## pristine β-Ga2O3(010), Cl atom (bonded to 2 Ga of the surface) of reacted BCl3 (split into BCl2 (on Ga and O) and Cl (on Ga)), at a coverage of 0.73/nm²
PBEsol ΔSCF on r2SCAN+rVV10 geometries results
remark: not checked against measurements; the surface is metastable, as it has a lower form; other products may be lower
Cl 2p3/2 core-level shift (CLS) from the line of Cl bound to B in gas-phase BCl3: -1.68 eV

## clean m-ZrO2(-111), Cl atom (bonded to Si) of intact adsorbed SiH2Cl2, at a coverage of 0.75/nm²
HSE06 ΔSCF on r2SCAN+rVV10 geometries results
remark: not checked against measurements; at best metastable, as a reacted form is lower
Cl 2p3/2 core-level shift (CLS) from the line of Cl bound to Si in gas-phase SiH2Cl2: -3.10 eV

## bare Co(0001), Cl atom (in Cl4W; bonded to W, and to Co of the surface; one of 3 alike) of the adsorbed product of the step WCl5 → WCl4* + Cl*, coverage 1.19 per nm²
r2SCAN ΔSCF on r2SCAN+rVV10 geometries results
remark: not checked against measurements; the program warned about the relaxation's electronic state; the product may have lower forms
Cl 2p3/2 BE shift (after adding the work function of the surface without adsorbates, reference: Cl attached to H in HCl vapor): -3.78 eV
Cl 2p3/2 BE shift, initial-state part (adsorbate-free surface WF added, reference: Cl bonded to H in gas-phase HCl): 0.47 eV
electronic relaxation part of the work-function-corrected chlorine 2p3/2 XPS shift vs. Cl attached to H in HCl vapour (Φ of the adsorbate-free surface added): -4.25 eV

## hydroxylated anatase TiO2(001) slab with 4.7 terminally bound OH per nm² of surface, Cl atom (bonded to Si, and to Ti of the surface; one of 2 alike) of intact adsorbed SiHCl3, at a coverage of 0.78/nm²
HSE06 ΔSCF on r2SCAN+rVV10 geometries results
remark: not checked against measurements; the real surface's full reconstruction is left out
Cl 2p3/2 core-level shift (CLS) from the line of Cl bound to Si in gas-phase SiHCl3: -1.92 eV

## hydroxyl-free, siloxane-reconstructed α-quartz SiO2(0001) surface, Cl atom (bonded to Al) of intact adsorbed AlMe2Cl, at a coverage of 0.70/nm²
r2SCAN ΔSCF on r2SCAN+rVV10 geometries results
remark: not checked against measurements
Cl 2p3/2 BE shift from gas-phase Al(CH3)2Cl Cl bonded to Al: -1.34 eV
initial-state part of the Cl 2p3/2 shift (relative to Cl bonded to Al in gaseous AlMe2Cl): -0.58 eV
final-state (screening) part of the Cl 2p3/2 shift (relative to Cl bonded to Al in gaseous AlMe2Cl): -0.76 eV

## uncovered (110) face of molybdenum, Cl atom (bonded to 3 Mo of the surface; one of 4 alike) of reacted GeCl4 (split into Ge (on Mo) and 4 × Cl (on Mo)), at a coverage of 0.89/nm²
PBEsol ΔSCF on r2SCAN+rVV10 geometries results
remark: not checked against measurements; other products may be lower
Cl 2p3/2 BE shift (after adding the work function of the surface without adsorbates, reference: Cl attached to Ge in GeCl4 vapor): -2.40 eV

## pristine GaAs(110), Cl atom (bonded to Ga of the surface) of reacted Cl2 (split into Cl (on As) and Cl (on Ga)), at a coverage of 0.74/nm²
PBEsol ΔSCF on r2SCAN+rVV10 geometries results
remark: not checked against measurements; other products may be lower
Cl 2p3/2 binding energy shift relative to Cl bonded to Cl in gas-phase Cl2: -4.99 eV

## hydroxylated monoclinic HfO2(-111), with 2.3 terminal OH and 2.3 bridging OH per nm², Cl atom (bonded to Si, and to Hf of the surface; Cl-Si 2.30 Å, Cl-surface Hf 2.69 Å) of intact adsorbed SiMeCl3, coverage 0.76 per nm²
PBEsol ΔSCF on r2SCAN+rVV10 geometries results
remark: not checked against measurements; at best metastable, as a reacted form is lower
core-level Cl 2p3/2 binding-energy shift (relative to Cl bonded to Si in gaseous SiMeCl3): -2.23 eV